Simulation summary

formula & space group & system & functional & remark & segregation energy E_seg (negative if favorable) in locally cubic stacking, 0.9 Å from the fault center on the anion-face side [eV] & relative energy of the site with local hexagonal stacking 1.6 Å from the fault midplane on the cation-face side [eV] & relative energy of the site with local hexagonal stacking 4.1 Å from the fault midplane on the cation-face side [eV] \\
\hline
SiC & P63mc & one Sc atom replacing one Si atom at the (3,1)-type single Shockley SF on (0001), polytype: 4H, Zhdanov order: toward the Si face, charge: -1, reference: same defect at the bulk cubic site on the polar fault's lower-energy side & PBEsol on rescaled r²SCAN geometries (VASP) & not checked against measurements; uncertain by about 0.005 eV from the potential step across the fault & 0.189 & 0.133 & -0.041 \\